DFT results

HgZnI4 (space group P-4m2)
functional: HSE
computed energy band gap: 2.5 eV

Sr4SnS5 (space group Imm2)
functional: HSE
computed energy band gap: 1.2 eV

trigonal CsCd4AsS3 (space group #156)
functional: HSE
computed energy band gap: 0.2 eV

cubic Cs2TlSbBr6 (space group #225)
functional: HSE
computed energy band gap: 1.7 eV